B20 RuGe by r2SCAN+rVV10 => total magnetic moment per atom 0.00 μ_B/atom
Pt2In2Sn (P63/mmc) by DFT-LDA => total magnetic moment per atom 0.00 μ_B/atom
BaSr3Al8 (Pmm2) by r²SCAN => total magnetic moment per atom 0.00 μ_B/atom
Al23O27N5 (R3m) by r²SCAN => total magnetic moment per atom 0.00 μ_B/atom
ordered MgCuGa0.5Al0.5 (Cmcm) by r²SCAN => total magnetic moment per atom 0.00 μ_B/atom
BaYS2 (P63/mmc) by r²SCAN => total magnetic moment per atom 0.00 μ_B/atom
YRuGe (Pnma) by r²SCAN => total magnetic moment per atom 0.00 μ_B/atom
LaOsIrP2 (P4/nmm) by r²SCAN => total magnetic moment per atom 0.00 μ_B/atom
Ba2Rh (R-3m) by GGA-PBE => total magnetic moment per atom 0.00 μ_B/atom
YNbO4 (I4_1/amd) by r²SCAN => total magnetic moment per atom 0.00 μ_B/atom
ordered ZnZr0.5Ti0.5N2 (Pm) by HSE06+D3 => total magnetic moment per atom 0.00 μ_B/atom
KW4P5 (P6_3/mmc) by GGA-PBE => total magnetic moment per atom 0.00 μ_B/atom
Hg4Se3S5O28 (P1) by HSE06+D3 => total magnetic moment per atom 0.00 μ_B/atom
Sr3Sc2O5Br2 (I4/mmm) by r2SCAN+rVV10 => total magnetic moment per atom 0.00 μ_B/atom
NaCaP (F-43m) by r2SCAN+rVV10 => total magnetic moment per atom 0.00 μ_B/atom
KAs4O6Cl (P6/mmm) by optB86b-vdW => total magnetic moment per atom 0.00 μ_B/atom